First-principles data

- ZB GaN containing 16.7% calcium and 16.7% titanium (cation basis), unstressed, disorder represented by a single Ga32Ca8Ti8N48 quasirandom cell: LDA (remark: not checked against measurements) unit-cell edge length a 4.584 angstrom